Computed values

formula & system & method & instantaneous restoring force experienced by the SiCl moiety at time 9.75 fs [eV/Å] & instantaneous restoring force experienced by the SiCl moiety at time 20.26 fs [eV/Å] & instantaneous restoring force experienced by the SiCl moiety at time 33.87 fs [eV/Å] & instantaneous restoring force experienced by the SiCl moiety at time 49.2 fs [eV/Å] & instantaneous restoring force experienced by the SiCl moiety at time 66.8 fs [eV/Å] & instantaneous restoring force experienced by the SiCl moiety at time 91 fs [eV/Å] \\
\hline
p(2×2)-reconstructed Si(100) slab (initially adsorbate-free, tilted dimers) with HCl added at an areal density of 1.7 nm⁻² & recoil ejection of SiCl from the surface, one run with SiCl recoiling as a unit at an initial 9.443 eV along the outward normal, bound to the surface by 3 Si–Si bonds, its Si starting 1.94 Å below the uppermost atom, 1.18 nm² supercell at 0 K & r2SCAN molecular dynamics & 3.42 & 4.65 & 3.48 & 2.02 & 1.88 & 1.36 \\